DFT results

crystal  case  method  remark  result
CH3C(C)CHCCH3(ads) → CH3C(C)CHCCH2(ads) + H(ads) on the Ru(0001) surface  -  optB88-vdW//rev-vdW-DF2  not checked against measurements  reaction energy (each species adsorbed separately) -0.22 eV
amorphous SiO2 with 4.1 Si-CH3 per nm²  etch step (*O)3Si(CH3) + HF(g) + H2O(g) → (*O)2SiF(CH3) + *OH + H2O(g) (HF breaking the Si-O back bond, with H2O as the proton's relay), at the Si that starts bonded to O at 1.61, O at 1.64, O at 1.66 and C at 1.84 Å, whose 1.66 Å bond breaks, 1.45 nm² cell  HSE06-D3(BJ)//r2SCAN+rVV10  not checked against measurements; may include the release of crowding strain; one patch of a glass that a learned potential made; one site of one small amorphous model  reaction energy (from the separated reactants to the separated products) -1.56 eV; reaction energy (from the separated reactants to the adsorbed products, before desorption) -2.21 eV
otherwise clean Si(001)-2×1 with in-plane strain ε∥ = +3.0%  reaction SiH2Cl* → SiHCl* + H* (decomposition of an adsorbed fragment; the group's H moves to a surface Si atom that is three or more bonds from its site, and its Si atom bonds to a surface Si atom that is two bonds from its site) at the two atoms of one dimer (Si-SiH2Cl and Si-Cl), 2.51 nm² surface cell  rev-vdW-DF2//r2SCAN+rVV10  not checked against measurements; a bare dimer is flat rather than buckled in some state; on this stretched face a flat dimer may be lower  reaction energy -0.78 eV; reaction energy (to the product, at the best site found) -0.64 eV
step in which adsorbed NH3 and adsorbed Br react to give adsorbed NH2 and adsorbed HBr on Mo(321)  -  rev-vdW-DF2  not checked against measurements  reaction energy (each species adsorbed separately) 1.42 eV
N(CH3)2* + SiI2* formation from SiI2N(CH3)2* on the (210) plane of TiSi with a terminating Si layer (unit cell edges b < c < a)  -  RPBE//rev-vdW-DF2  not checked against measurements; a bond is so stretched that an adsorbate may be little more than its pieces  reaction energy (each species adsorbed separately) 0.42 eV
splitting of Ti(CH3)Cl2* into TiCl2* and CH3* on Al-terminated γ-TiAl(110)  -  rev-vdW-DF2  this method puts whole depositions too far uphill  reaction energy (each species adsorbed separately) 0.30 eV
amorphous Al2O3 with 7.2 OH per nm²  reaction SiMe3Cl → SiC3H9* + Cl* (SiMe3Cl = chlorotrimethylsilane), 1.11 nm² cell  rev-vdW-DF2//r2SCAN+rVV10  not checked against measurements; one patch of a glass that a learned potential made; the slab has a lower form  reaction energy (from the separated reactants to the adsorbed products) -0.77 eV
the reaction Al(Me-amd)(C2H5)* → Al(C2H5)* + Me-amd* on Al-terminated θ-CuAl2(001)  Me-amd: N,N'-dimethylacetamidinate  rev-vdW-DF2  this method puts whole depositions too far uphill  reaction energy (each species adsorbed separately) 0.24 eV
otherwise H-saturated Ge(001)(2×1)  reaction Cl* + H* → HCl(g) (recombinative desorption; both atoms leave one Ge atom) with both atoms from the first of two neighbouring top atoms that aren't dimerised (GeH-Cl and SnH-H), 2.56 nm² surface cell  r2SCAN+rVV10  not checked against measurements  reaction energy (to the separated products) 1.24 eV; reaction energy (to the adsorbed products, before desorption) 1.04 eV; desorption energy of the gaseous product 0.21 eV
H abstraction from HCOOH* by Me-amd* yielding HCOO* and HMe-amd* on the (111) surface of rhodium  HMe-amd: N,N'-dimethylacetamidine, Me-amd: N,N'-dimethylacetamidinate  optB88-vdW//rev-vdW-DF2  not checked against measurements  reaction energy (each species adsorbed separately) -0.54 eV
COOH* → CO* + OH* on Al-terminated Al3Ta(110)  -  rev-vdW-DF2  not checked against measurements  reaction energy (each species adsorbed separately) -0.86 eV
elementary step SiFCH3* + * → CH3* + SiF* on Ir(111)  -  r2SCAN+rVV10//rev-vdW-DF2  not checked against measurements  reaction energy (each species adsorbed separately) -0.24 eV
reaction Ti(CH3CH(CH3)O)2(NH)* → Ti(CH3CH(CH3)O)2N* + H* on N/Ti-terminated TiN(100)  -  optB88-vdW//rev-vdW-DF2  this method puts whole depositions too far uphill  reaction energy (each species adsorbed separately) 0.63 eV
the reaction Al(N(CH3)2)3Br* → Al(N(CH3)2)2Br* + N(CH3)2* on Al-terminated Al3Ti(110)  -  rev-vdW-DF2  this method puts whole depositions too far uphill  reaction energy (each species adsorbed separately) -0.96 eV
scission of SiF3I* into SiF3* and I* on the (100) face of the δ phase of Ni2Si terminated by Ni (axes b < a < c)  -  RPBE//rev-vdW-DF2  not checked against measurements  reaction energy (each species adsorbed separately) -1.30 eV
Co(CO)2(ads) → Co(CO)(ads) + CO(ads) on mixed-terminated (Co/Si) CoSi(100)  -  RPBE//rev-vdW-DF2  this method puts whole depositions too far uphill  reaction energy (each species adsorbed separately) 0.04 eV
amorphous HfO2 with 6.7 OH/nm²  reaction OH* + Hhfac → hfac* + H2O (Hhfac = hexafluoroacetylacetone (enol)), 1.19 nm² supercell  HSE06-D3(BJ)//r2SCAN+rVV10  not checked against measurements; one patch of a glass that a learned potential made; other bonds change too  reaction energy (from the separated reactants to the adsorbed products) -2.06 eV; reaction energy (from the separated reactants to the separated products) -0.21 eV; desorption energy of the gaseous product 1.85 eV
pristine GaAs(110) surface  etch step (*AsF)(*F)GaF2 → the surface without it + GaF3(g) (GaF3 leaving; once the site has reacted with 3 F2), 1.35 nm² surface cell  r2SCAN+rVV10  not checked against measurements  reaction energy (to the separated products) 1.58 eV
the reaction cyclo[CCCHCHCH]* → CCHCHCHC* on Si-terminated NiSi2(111)  -  rev-vdW-DF2  not checked against measurements; the surface itself rearranges  reaction energy (each species adsorbed separately) 1.21 eV
amorphous Si3N4 with 4.3×10¹⁴ cm⁻² NH2 and 4.3×10¹⁴ cm⁻² NH  reaction N-H* + HfCp(NMe2)3 → N-Hf(C5H5)(NMe2)2* + HNMe2 (HfCp(NMe2)3 = (cyclopentadienyl)tris(dimethylamido)hafnium) at a full inhibitor layer of butylamine (bound by BuNH2 → C4H11N*; 1.7 per nm²), less one molecule per cell,, 1.16 nm² supercell  ωB97M-V//r2SCAN+rVV10  not checked against measurements; a spectator ligand has slipped on or left its metal; its edge-sharing tetrahedra may be unusually reactive; one patch of a glass that a learned potential made; the slab has a lower form  reaction energy (from the separated reactants to the adsorbed products) -1.07 eV
the reaction SiH4* + Cl* → SiH3* + HCl* on Si-terminated Mo3Si(110)  -  rev-vdW-DF2  not checked against measurements  reaction energy (each species adsorbed separately) 1.00 eV
bare (001) face of TiSi2 in the C54 structure (Strukturbericht notation)  reaction MoCl5 → MoCl4* + Cl* at a full inhibitor layer of aniline (bound by aniline → C6H6N* + H*; 4.5 per nm²), less one molecule per cell,, 1.57 nm² supercell  optB88-vdW//r2SCAN+rVV10  not checked against measurements; its electronic state is in doubt; the inhibitors move aside, over an unknown barrier; the slab has a lower form  reaction energy (from the separated reactants to the adsorbed products) -2.30 eV
the reaction W(C2H5)F* → W(C2H5)* + F* on W(110)  -  rev-vdW-DF2  this method puts whole depositions too far uphill  reaction energy (each species adsorbed separately) 0.82 eV
Al(N(CH3)2)(Me-amd)* → Al(Me-amd)* + N(CH3)2* on the Al/Rh-terminated RhAl(110) surface  Me-amd: N,N'-dimethylacetamidinate  optB88-vdW//rev-vdW-DF2  this method puts whole depositions too far uphill  reaction energy (each species adsorbed separately) 0.53 eV